First-principles data

Crystal; Case; Theory; Remark; ¹⁷O quadrupole coupling C_Q (eQV_zz/h) [MHz]
low-density amorphous InGaZnO4 (5.53 g/cm³); "O atom (bonded to 2 In and 2 Zn; 2.70 Å from the defect) at an O vacancy (charge +2; the missing O was bonded to 2 Ga and 3 Zn; nearest metals Zn at 2.1 Å, Ga at 2.2 Å, Zn at 2.4 Å, Zn at 2.4 Å and Ga at 2.8 Å)"; LAK on r2SCAN geometries; "such values missed their lab check; a learned potential made the glass; includes a lasting rearrangement of the glass"; 4.09